Hf4Sb2AsP, (11-20) film, about 8 Å thick / r2SCAN / work function Φ 4.18 eV